At the RPBE//r2SCAN+rVV10 level, a neutral Cd atom on Ga's site in clean GaAs(001)-c(4×4)β surface (1.28 nm² cell) (remark: r2SCAN+rVV10 missed its lab check; may include the trapping of the dopant's carrier) shows an E_seg from atomic layer 9 to atomic layer 3 (negative if favourable) of -0.21 eV, a segregation energy from the ninth to the fifth atomic layer (negative if favourable) of 0.04 eV and an E_seg from atomic layer 9 to atomic layer 7 (negative if favourable) of -0.05 eV.
According to r2SCAN+rVV10, a neutral B atom on Ga's site in clean GaAs(001)-c(4×4)β surface (1.28 nm² cell) (remark: this method missed its lab check) has an E_seg from atomic layer 9 to atomic layer 3 (negative if favourable) of -0.77 eV, a segregation energy from the ninth to the fifth atomic layer (negative if favourable) of -0.07 eV and an E_seg from atomic layer 9 to atomic layer 7 (negative if favourable) of -0.07 eV.
According to rev-vdW-DF2//r2SCAN+rVV10, a neutral In atom on Ga's site in clean GaAs(001)-c(4×4)β, strained by +3.0% in its plane (1.35 nm² cell) (remark: r2SCAN+rVV10 missed its lab check) has an E_seg from atomic layer 9 to atomic layer 3 (negative if favourable) of -0.22 eV, a segregation energy from the ninth to the fifth atomic layer (negative if favourable) of -0.04 eV and an E_seg from atomic layer 9 to atomic layer 7 (negative if favourable) of -0.04 eV.